DFT results

| Compound | Space group | Theory | Stokes shift ΔS of Eu²⁺ [eV] |
|---|---|---|---|
| CaMgSiS4 | Pnma | r2SCAN+U ΔSCF | 0.29 |